Simulation summary

Task: estimate the SevenNet-0 (machine-learned potential) result for RuNi3Ge4 [Pm] (remark: doubtful: it relaxed to a cell whose proportions differ from the given one's by over 8%; without LO-TO splitting).
Answer: highest-frequency Γ mode without LO–TO splitting 240 cm-1

Task: estimate the PET-MAD-S 1.6 (machine-learned potential) result for O9Ta2Zn4 [P-3c1, trigonal].
Answer: volume per atom 10.9 A^3/atom

Task: estimate the DFT (PBEsol) result for Al3NiPt4 [P3m1, trigonal].
Answer: volume per atom 14.2 A^3/atom

Q: What does DFT (PBEsol) give for AlO3Sc [P3m1, trigonal]?
A: The frequency of the lowest Γ-point optical mode (negative values denote imaginary frequencies) is 131.8 cm-1.

Q: What does PBE+D3(BJ) give for Pb4C3Ge [P-4m2]?
A: The E_f is 1.31 eV/atom.

Q: What does PET-OMat-S (machine-learned potential) give for Cu2LaMn [P4/mmm, tetragonal] (remark: not the ground state)?
A: The stiffness matrix element C44 is 29.69 GPa and the VRH Poisson's ratio is 0.347.

Task: estimate the MACE-MPA-0+D3(BJ) (machine-learned potential) result for Al2GaLuO6 [R3, rhombohedral].
Answer: frequency of the lowest Γ-point optical mode (negative values denote imaginary frequencies) 150.1 cm-1

Q: What does PET-MAD-S 1.6 (machine-learned potential) give for ordered Sc0.5In0.5N [P4/nmm, tetragonal]?
A: The B_0 is 192 GPa.

Task: estimate the DFT (PBEsol) result for FeMn2Pd9 [P4/mmm, tetragonal] (keeping the Mn2FeNi9 lattice).
Answer: density of states N(E) averaged over approximately E_F ± 0.4 eV 0.841 states/eV per atom, degree of spin polarisation around E_F 12.31 % and maximum site-projected spin moment 3.329 μ_B

Q: What does DFT (PBEsol) give for CoNiPt [P3m1, trigonal]?
A: The volume per atom is 12.3 A^3/atom.

Q: What does SevenNet-l3i5 (machine-learned potential) give for ordered Hg0.5Zn0.5Se [P3m1, trigonal] (under uniaxial strain of -2% in the [0001] direction)?
A: The volume per atom is 26.9 A^3/atom.

Q: What does LDA (VWN) give for ordered Ga0.75Al0.25As [P-4m2, tetragonal]?
A: The theoretical electronic band gap is 0.58 eV.
As measured, Ga0.75Al0.25As (alloy, F-43m) has a band gap of 1.81 eV (film, 300 K, direct, reflectivity).